DFT results

formula	symmetry	case	functional	result
CsCl-type MgY (110) surface	-	8.1 Å film	DFT-PBEsol	density of states within about 0.2 eV of the Fermi energy 1.260 states/eV per atom
ZnIn<sub>2</sub> (101) surface	I4/mcm	8.7 Å film	DFT-PBE	density of states within about 0.2 eV of the Fermi energy 0.475 states/eV per atom
low-temperature LaIr<sub>2</sub>Si<sub>2</sub> (100) surface	-	6.2 Å film	DFT-PBE	density of states within about 0.2 eV of the Fermi energy 0.624 states/eV per atom
dicobalt carbide (100) surface	Pnnm	6.5 Å film	WC	density of states within about 0.2 eV of the Fermi energy 1.008 states/eV per atom; spin polarization around the Fermi energy -51.53 %; largest single-site spin moment (m<sub>max</sub>) 0.882 μ_B